Formula	Space group	Case	Functional	Remark	Result
VO2	#14	species: O2, start: crystal	r2SCAN	the crystal is unstable	ΔE for O2 release 3.21 eV per molecule
RaNiO3	#194	-	r2SCAN	-	ΔE for O2 release 3.22 eV per molecule; weight fraction released as O2 in the first step 4.8 %
LiTlCd2O4	#8	-	a search for the first decomposition (r2SCAN), in part estimated by learned potentials	the crystal is unstable	ΔE for O2 release 0.32 eV per molecule
Co2TeO6	#136	species: O2	r2SCAN+U+rVV10	-	ΔE for O2 release 0.29 eV per molecule; weight fraction released as O2 in the first step 3.1 %
TlBO3	#167	-	r2SCAN	-	ΔE for O2 release 1.11 eV per molecule; weight fraction released as O2 in the first step 3.0 %
SrO2	#139	-	r2SCAN	-	ΔE for O2 release 0.63 eV per molecule; weight fraction released as O2 in the first step 13.4 %
KAuO2	Pmmm	-	r2SCAN	-	ΔE for O2 release 1.53 eV per molecule; weight fraction released as O2 in the first step 6.0 %
TlBa2PaO6	R-3	-	r2SCAN	-	ΔE for O2 release 3.01 eV per molecule; weight fraction released as O2 in the first step 2.0 %
post-perovskite CaPtO3	-	-	r2SCAN	-	ΔE for O2 release 2.45 eV per molecule; weight fraction released as O2 in the first step 5.7 %
Rb5IO6	#12	-	r2SCAN	-	ΔE for O2 release 2.76 eV per molecule; weight fraction released as O2 in the first step 9.8 %
EuNiO3	#62	-	r2SCAN	-	ΔE for O2 release 2.66 eV per molecule; weight fraction released as O2 in the first step 3.1 %
NaIO3	#62	-	r2SCAN	-	ΔE for O2 release 1.21 eV per molecule; weight fraction released as O2 in the first step 24.3 %
Li2NiIO6	R3	-	r2SCAN+U	the crystal is unstable	ΔE for O2 release -0.39 eV per molecule
Rb2CaPbO4	#12	-	r2SCAN	the crystal is unstable	ΔE for O2 release 2.11 eV per molecule
MgAc2ZrO6	#148	-	r2SCAN	-	ΔE for O2 release 11.78 eV per molecule; weight fraction released as O2 in the first step 8.2 %
La2MgZrO6	#12	-	r2SCAN	the crystal is unstable	ΔE for O2 release 11.38 eV per molecule
NaBa4Bi3O12	#229	-	r2SCAN	-	ΔE for O2 release 1.61 eV per molecule; weight fraction released as O2 in the first step 1.3 %
perovskite LaNiO3	#167	species: O2, start: crystal	r2SCAN+U	-	ΔE for O2 release 1.99 eV per molecule; weight fraction released as O2 in the first step 3.3 %
LaAuO3	#57	-	r2SCAN	-	ΔE for O2 release 1.47 eV per molecule; weight fraction released as O2 in the first step 4.2 %
LiRhSiO4	#91	species: O2	r2SCAN	-	ΔE for O2 release 2.98 eV per molecule; weight fraction released as O2 in the first step 11.9 %
La2LuNiO6	P21/c	-	r2SCAN	the crystal is unstable	ΔE for O2 release 0.53 eV per molecule
RbKCrO4	#156	-	r2SCAN	the crystal is unstable	ΔE for O2 release 4.46 eV per molecule
CuMgMn3Ti3O12	#1	species: O2	r2SCAN	-	ΔE for O2 release 3.80 eV per molecule; weight fraction released as O2 in the first step 2.7 %
Tl2CaO4	#63	-	r2SCAN	-	ΔE for O2 release 1.84 eV per molecule; weight fraction released as O2 in the first step 2.3 %
CsRbCrO4	#12	-	r2SCAN	the crystal is unstable	ΔE for O2 release 4.56 eV per molecule
NaCa2IO6	P21/c	-	r2SCAN	-	ΔE for O2 release 2.14 eV per molecule; weight fraction released as O2 in the first step 19.6 %
CsAgO2	Cmcm	-	r2SCAN	-	ΔE for O2 release 0.84 eV per molecule; weight fraction released as O2 in the first step 5.9 %
Ba2ScPaO6	#225	-	r2SCAN	-	ΔE for O2 release 11.95 eV per molecule; weight fraction released as O2 in the first step 11.1 %
Rb5TlO4	#36	-	r2SCAN	the crystal is unstable	ΔE for O2 release 4.05 eV per molecule
pyrite-type PbO2	-	-	r2SCAN	the crystal is unstable	ΔE for O2 release 0.20 eV per molecule
Li4Fe5(PO4)6	#2	species: O2	r2SCAN+U	-	ΔE for O2 release 3.89 eV per molecule; weight fraction released as O2 in the first step 3.6 %
Ra3BaCo4O12	#25	species: O2, start: crystal	r2SCAN	-	ΔE for O2 release 4.21 eV per molecule; weight fraction released as O2 in the first step 1.3 %